According to r²SCAN+rVV10, one O2 molecule on free-standing monolayer h-BN with a triangular 16-atom hole (ten B and six N) whose 12 rim atoms are replaced by O (physisorbed, upper face of a relaxed defect with inequivalent sides) has a r_OO of the molecule of 1.224 angstrom, a largest atomic shift in the 2D host lattice of 0.03 angstrom and a total magnetic moment μ_tot (spin contribution) of 2 μ_B.